First-principles data

r²SCAN+rVV10 + harmonic transition-state theory on rescaled r²SCAN geometries and vibrations gives F(i) migration in hexagonal Ti2AlC (space group P63/mmc) (fastest direction, in the (001) plane, at 1 bar F2, assuming a dilute solution and no compound formation) (remark: not checked against measurements; one saddle of the network is mostly a move of host atoms, with an assumed prefactor; beyond the dilute limit, so only a formal value) a base-10 logarithm of the permeability in atoms per meter per second at 100 °C of 49.4, a base-10 logarithm of the permeability in atoms per meter per second at 400 °C of 35.5 and a base-10 logarithm of the permeability in atoms per meter per second at 800 °C of 29.2.
r²SCAN+rVV10 + harmonic transition-state theory on rescaled r²SCAN geometries and vibrations predicts that C(i) migration in hexagonal TaN (space group P-62m) (C on the N site with that atom kicked out in the ground state, along the fastest diffusion direction, [001], CH4 and H2 at 1 bar each, assuming a dilute solution and no compound formation) (remark: not checked against measurements; the lowest interstitial has a host atom off its site, which may take a high barrier to reach; in the undisturbed crystal it would dissolve less, bind to vacancies much more strongly and perhaps move faster; one saddle of the network is mostly a move of host atoms, with an assumed prefactor; a lower path may have been missed; reaching this path from the most stable site may cost more) has a base-10 logarithm of the permeability in atoms per meter per second at 100 °C of -76.7, a base-10 logarithm of the permeability in atoms per meter per second at 400 °C of -30.3 and a base-10 logarithm of the permeability in atoms per meter per second at 800 °C of -8.5.
RPBE + harmonic transition-state theory on rescaled r²SCAN geometries and vibrations predicts that Br migration by the interstitial mechanism in Ti2N (space group P42/mnm) (in the fastest direction, along [001], under 1 bar each of HBr and H2, as if the solution stayed dilute and no compound formed) (remark: not checked against measurements; the small cell strains the saddle, raising its energy; one saddle of the network is mostly a move of host atoms, with an assumed prefactor; rough, as the barrier is comparable to kT) has a base-10 logarithm of the permeability in atoms per meter per second at 100 °C of -49.5, a base-10 logarithm of the permeability in atoms per meter per second at 400 °C of -20.2 and a base-10 logarithm of the permeability in atoms per meter per second at 800 °C of -6.5.
RPBE + harmonic transition-state theory on rescaled r²SCAN geometries and vibrations predicts that C(i) migration in hexagonal Ti2AlN (space group P63/mmc) (C replacing N at rest, the N atom expelled, fastest in-plane direction of (001), 1 bar CH4 + 1 bar H2, ideal dilute solution, no compound phase) (remark: not checked against measurements; the lowest interstitial has a host atom off its site, which may take a high barrier to reach; in the undisturbed crystal it would dissolve less, bind to vacancies more strongly and perhaps move faster; reaching this path from the most stable site may cost more) has a base-10 logarithm of the permeability in atoms per meter per second at 100 °C of -17.7 and a base-10 logarithm of the permeability in atoms per meter per second at 400 °C of 2.4.